Simulation summary

Q: What does DFT (r2SCAN) give for Na2NpS3 (space group C2/m)?
A: The electron mass (along a) is 4.6 m_e.

Task: estimate the DFT (r2SCAN) result for K2TiSi6O15 (space group P-1).
Answer: electron density of states mass 17 m_e, effective density of conduction states at 300 K 1.8e+21 per cm³, distance to the next conduction band 0.04 eV, hole mass 5.1 m_e, hole density of states mass 6.8 m_e and effective density of valence states at 300 K 4.4e+20 per cm³

Task: estimate the DFT (r2SCAN) result for YCo2AlC (space group Cmcm).
Answer: field gradient Vzz (Al) 2.13 ×10²¹ V/m², field gradient's asymmetry (Al) 0.17, quadrupole coupling size (Al) 7.57 MHz, highest NQR line (Al) 2.26 MHz, field gradient Vzz (C) -2.84 ×10²¹ V/m² and field gradient's asymmetry (C) 0.27

Task: estimate the DFT (r2SCAN) result for Dy2Rh3Ge5 (space group Ibam).
Answer: permittivity at 633 nm (ε1) 4.0 and permittivity at 633 nm (ε2) 15